crystal & symmetry & case & theory & result \\
\hline
HfTiMnNi & No. 99 & on the lattice of HfTiMnRh & GGA-PBEsol & calculated bandgap 0.00 eV \\
CoNi$_{2}$ & No. 139 & +1% biaxial strain in the (001) plane, other dimensions held & LDA & near-Fermi-level density of states (DOS, window half-width ≈ 0.2 eV) 1.056 states/eV per atom; Fermi-surface average of v$_{F}$ 3.238 10⁵ m/s; spin polarization near the Fermi level -69.79 %; max. atomic spin moment m$_{s}$ 1.790 μ_B \\
Rb$_{5}$AuI$_{4}$ & No. 139 & - & LDA & Debye temperature Θ$_{D}$ from the average sound velocity 113.4 K \\
Cs$_{2}$MoOF$_{5}$ & No. 107 & -3.6% biaxial strain in the (001) plane, other dimensions held & PBEsol0 & net spin moment 0.11 μB/atom \\
Pb2SnS2Te & P-3m1 & - & HSE06 & calculated bandgap 0.60 eV \\
Au2ZnSiTe4 & I-42m & - & OFR2 & calculated bandgap 0.00 eV \\
BaAg$_{2}$S$_{2}$ & No. 164 & - & r²SCAN & calculated E$_{g}$^dir 1.358 eV \\
Ni2B & I4/mcm & +2.4% uniaxial strain along [001], other dimensions held & HISS & near-Fermi-level density of states (DOS, window half-width ≈ 0.2 eV) 0.329 states/eV per atom; strain energy 5.866 meV/atom; stress along the uniaxial loading direction (positive for tension) 9.111 GPa \\
Zn2Sc2Zr & I4/mmm & - & HSE06 & E$_{form}$ -0.18 eV/atom \\
CaAl2Cu4 & I4/mmm & - & GGA-PBEsol & cell volume per atom 14.7 Å^3/atom \\
Sr$_{2}$SnSe$_{3}$ & No. 164 & - & MS0 & E$_{form}$ -1.57 eV/atom \\
CsGdO$_{2}$ & No. 194 & - & GGA-PBEsol & net spin moment 1.75 μB/atom \\